Calculated properties

Q: What does LDA give for the YZr2N3(11-20) surface in P-3m1 (t_film = 9.8 Å)?
A: The theoretical E_g is 0.00 eV.

Q: What does r²SCAN give for the MoCoGa(110) surface in F-43m (t_film = 9.8 Å)?
A: The theoretical E_g is 0.00 eV.